DFT results

solid Al2I6 (molecular crystal, space group P21/c, 2 formula units per primitive cell) was studied in rev-vdW-DF2, where its mean Al-I bond length equals 2.589 Å and its shortest intermolecular I-I contact equals 4.12 Å.